DFT results

As measured, CeCu2Si2 (I4/mmm) has a bulk modulus of 120 GPa. When CeCu2Si2 (space group I4/mmm) is calculated with OFR2, the bulk modulus is 124 GPa.